{"compound": "Tl₄Sb₂O₅", "space_group": "No. 8", "method": "r2SCAN shifted to the HSE06 gap", "long-wavelength limit of the optical refractive index n∞": 2.28, "high-frequency relative permittivity": 5.20, "refractive index at a wavelength of 589 nm": 2.45, "birefringence Δn at long wavelengths": 0.089, "589 nm birefringence": 0.092, "energy at which direct absorption first reaches 1 per micrometre [eV]": 2.94}
{"compound": "Sr₂Au₃Ga₄Ge", "space_group": "No. 115", "method": "r2SCAN", "interband contribution to ε2 at 0.5 eV": 76, "interband contribution to ε2 at 0.75 eV": 65, "interband contribution to ε2 at 1 eV": 38, "interband contribution to ε2 at 1.25 eV": 34, "interband contribution to ε2 at 1.5 eV": 25, "interband contribution to ε2 at 2 eV": 16}